DFT results

r²SCAN+rVV10 shifted to the HSE06 gap predicts that Gd3Au3Bi4 (space group I-43d) has an α_dir(589 nm) of 81 per μm and an ideal solar cell efficiency for a 0.5 μm thick absorber with direct absorption only of 20.3 %.
DFT (r2SCAN) gives Zr3Rh2AuAl3 (space group P-62m) an E_form of -0.83 eV/atom.
DFT (r2SCAN) predicts that Ba2H3I (space group P-3m1) has a ratio of bulk to shear moduli (K/G) of 1.74, a longitudinal sound velocity of 3.32 km/s, a transverse acoustic velocity of 1.89 km/s, a mean sound speed of 2.10 km/s, a θ_Debye of 218 K and a theoretical minimum κL of 0.48 W m-1 K-1.
DFT (r2SCAN) gives NiCu2Au (space group P4/mmm) a calculated band-gap energy of 0.00 eV.
DFT (r2SCAN) predicts that MgPdTe (space group F-43m) has an E_form of -0.74 eV/atom.
r²SCAN+rVV10 predicts that Au2SbTe2 (space group P-3m1) has a bare plasma frequency ωpl of 5.22 eV, an RMS Fermi velocity of 6.97 ×10⁵ m/s, a resistivity–mean free path product (ρλ) of 13.2 ×10⁻¹⁶ Ω m², an ωp,min of 5.20 eV, a max. plasma freq. of 5.27 eV and a resistivity–mean free path product along the best axis of 13.2 ×10⁻¹⁶ Ω m².
hybrid DFT (HSE06) predicts that Mg2GeS4 (space group I-42m) has a calculated band-gap energy of 4.05 eV.
r²SCAN+rVV10 predicts that AuBi3 (space group P21/m) has a maximum ρλ over the transport axes of 23.4 ×10⁻¹⁶ Ω m².
DFT (r2SCAN) predicts that ErPdGa (space group Pnma) has an average partial charge on erbium by Bader partitioning of 1.61 e, an average partial charge on palladium by Bader partitioning of -1.36 e and an average partial charge on gallium by Bader partitioning of -0.25 e.
DFT (r2SCAN) predicts that TiRh3Ga2 (space group P4/mmm) has a L* (CIELAB colour) of 76, a CIELAB a* of 0.00, a colour coordinate b* of 3 and a chroma in the CIE L*a*b* colour space of 3.
DFT (r2SCAN) gives Rh4Si3As (space group Pm) a real part of the dielectric function at 633 nm of 18 and an optical dielectric constant (imaginary part, 633 nm) of 16.
DFT (r2SCAN) gives Sc2CuGe2 (space group P4/mbm) a N(EF) of 0.49 per eV per atom.
r²SCAN+rVV10 predicts that C14H18I2N2 (space group P21/c) has an EFG Vzz (N) of -1.57 ×10²¹ V/m², a η of the EFG at N of 0.37, a modulus of the nitrogen nuclear quadrupole coupling e²Qq/h of 0.775 MHz, a highest zero-field quadrupole resonance frequency of the N nuclei of 0.652 MHz, an EFG Vzz (I) of 2.00 ×10²¹ V/m² and a η of the EFG at I of 0.58.
r²SCAN+rVV10 predicts that HgSnS (space group P3m1) has a hydrostatic pressure coefficient of the energy gap of -542 meV/GPa, a calculated hydrostatic deformation potential of the gap (dE_g/dlnV) of 10.1 eV, a calculated aV (lowest direct gap) of 5.30 eV and an inverse volume compressibility of 18.6 GPa.
DFT (r2SCAN) predicts that Ce2PmSm3N6 (space group C2/m) has an average partial charge on cerium by Bader partitioning of 1.84 e, an average partial charge on promethium by Bader partitioning of 1.79 e, an average partial charge on samarium by Bader partitioning of 1.80 e and an average partial charge on nitrogen by Bader partitioning of -1.81 e.
DFT (r2SCAN) gives Rh6IrCu (space group C2/m) a N(EF) of 1.02 per eV per atom.